At the LAK level, cubic CsW2Se6 (Fd-3m) (remark: doubtful) shows an electronic DOS in a window of about ±0.4 eV centered on the Fermi energy of 0.535 states/eV per atom.

At the PW91 level, Mg2ScV (Pmmm) (no spin) shows an electronic DOS in a window of about ±0.4 eV centered on the Fermi energy of 1.447 states/eV per atom and an energy relative to the ferromagnetically initialized configuration of 389.6 meV per V atom.

At the rSCAN level, orthorhombic Nb4Cr4CN3 (Amm2) (sheared by +2.25% between the [100] and [010] axes) shows an electronic DOS in a window of about ±0.4 eV centered on the Fermi energy of 0.395 states/eV per atom, an E(ε) − E(0) of 5.034 meV atom⁻¹ and a shearing stress of 6.287 GPa.

According to optB88-vdW, Re4STe7 (Cm) has an electronic DOS in a window of about ±0.4 eV centered on the Fermi energy of 0.381 states/eV per atom.

According to DFT-PBE, rhombohedral MgMn4S6 (R-3) (biaxially strained by -3.6% in the (0001) plane, cell otherwise fixed) has an electronic DOS in a window of about ±0.4 eV centered on the Fermi energy of 0.597 states/eV per atom, a degree of spin polarisation around E_F of 0.28 % and a maximum spin magnetic moment on a single atom of 2.764 μB.

According to PBE+D3(BJ), Mo3TiSe8 (Pmm2) has an electronic DOS in a window of about ±0.4 eV centered on the Fermi energy of 0.348 states/eV per atom.

At the DFT-PBE level, monoclinic Sr3Nb2S7 (C2/m) (under an applied pressure of 1.5 GPa) shows an electronic DOS in a window of about ±0.4 eV centered on the Fermi energy of 0.265 states/eV per atom.

At the vdW-DF-cx level, AlB2N3 (P3m1) (remark: doubtful: the average over energy may be far from the value at the Fermi level itself, and can even change the other way) shows an electronic DOS in a window of about ±0.4 eV centered on the Fermi energy of 0.180 states/eV per atom.

At the DFT (r2SCAN) level, monoclinic TiNb2TaO8 (Pm) (under biaxial strain of +0.8% in the (010) plane) shows an electronic DOS in a window of about ±0.4 eV centered on the Fermi energy of 0.466 states/eV per atom, an E(ε) − E(0) of 1.506 meV atom⁻¹ and a half-trace of the in-plane stress tensor (compression negative) of 2.986 GPa.

According to DFT-PBEsol, VO2(B) (C2/m) (at the lattice parameters of TiO2) has an electronic DOS in a window of about ±0.4 eV centered on the Fermi energy of 0.444 states/eV per atom, a degree of spin polarisation around E_F of 91.24 % and a maximum spin magnetic moment on a single atom of 1.210 μB.

According to r2SCAN+rVV10, monoclinic ordered MoS0.75Te1.25 (Pm) has an electronic DOS in a window of about ±0.4 eV centered on the Fermi energy of 0.338 states/eV per atom.

At the DFT-PBEsol level, tetragonal PtMnSb (I-4m2) (remark: not the ground state) shows an electronic DOS in a window of about ±0.4 eV centered on the Fermi energy of 0.485 states/eV per atom and a maximum spin magnetic moment on a single atom of 3.883 μB. Experiment gives PtMnSb (half-Heusler, F-43m) an ordered moment of 4.02 μB (for Mn, spin moment only, XMCD sum rules).

According to DFT-PBEsol, monoclinic RuCo2NiSi8 (P2/m) (under biaxial strain of -0.5% in the (001) plane) has an electronic DOS in a window of about ±0.4 eV centered on the Fermi energy of 0.338 states/eV per atom, an E(ε) − E(0) of 0.564 meV atom⁻¹ and a half-trace of the in-plane stress tensor (compression negative) of -1.335 GPa.

According to rev-vdW-DF2, trigonal ordered MoS0.8Se1.2 (P-3m1) has an electronic DOS in a window of about ±0.4 eV centered on the Fermi energy of 0.437 states/eV per atom.

According to DFT-PBEsol, orthorhombic FeMnPtNi (Pmmm) (under biaxial strain of +3% in the (001) plane) has an electronic DOS in a window of about ±0.4 eV centered on the Fermi energy of 0.926 states/eV per atom, a maximum spin magnetic moment on a single atom of 3.213 μB, an E(ε) − E(0) of 15.81 meV atom⁻¹ and a half-trace of the in-plane stress tensor (compression negative) of 6.440 GPa.

At the optB86b-vdW level, monoclinic Mo3ReS5Se3 (Pm) (under biaxial strain of +1.5% in the (001) plane) shows an electronic DOS in a window of about ±0.4 eV centered on the Fermi energy of 0.291 states/eV per atom.

According to DFT-PBEsol, monoclinic Ta4Co6RhCu (Cm) (biaxially strained by -2.4% in the (100) plane, cell otherwise fixed) has an electronic DOS in a window of about ±0.4 eV centered on the Fermi energy of 1.203 states/eV per atom, a degree of spin polarisation around E_F of -6.93 %, a maximum spin magnetic moment on a single atom of 0.781 μB, an E(ε) − E(0) of 29.67 meV atom⁻¹ and a half-trace of the in-plane stress tensor (compression negative) of -16.51 GPa.

According to DFT (r2SCAN), trigonal HfPb5C3Ge3 (P3m1) has an electronic DOS in a window of about ±0.4 eV centered on the Fermi energy of 0.439 states/eV per atom.

According to DFT (r2SCAN), layered perovskite Sr2MoO4 has an electronic DOS in a window of about ±0.4 eV centered on the Fermi energy of 0.337 states/eV per atom.

At the DFT-PBEsol level, orthorhombic FePtMn6 (Cmcm) (remark: doubtful) shows an electronic DOS in a window of about ±0.4 eV centered on the Fermi energy of 0.981 states/eV per atom, a degree of spin polarisation around E_F of 3.00 % and a maximum spin magnetic moment on a single atom of 2.341 μB.

According to DFT-PBEsol, Mn5Si3-type Zr5Si3 (P63/mcm) has an electronic DOS in a window of about ±0.4 eV centered on the Fermi energy of 0.514 states/eV per atom.

According to DFT-PBE, LiNbS2 (P-6m2) has an electronic DOS in a window of about ±0.4 eV centered on the Fermi energy of 0.329 states/eV per atom.

According to DFT-PBE, monoclinic PbSi5C5Sn (Cm) (at the lattice parameters of GeSi5C5Sn) has an electronic DOS in a window of about ±0.4 eV centered on the Fermi energy of 0.181 states/eV per atom.

According to DFT-PBEsol, rhombohedral NbSiC2 (R3m) has an electronic DOS in a window of about ±0.4 eV centered on the Fermi energy of 0.414 states/eV per atom.